NaGaSiO₄ (Pna2₁) by DFT (r2SCAN) => density 3.30 g/cm³, energy above competing phases 23 meV/atom, cohesive energy 5.35 eV/atom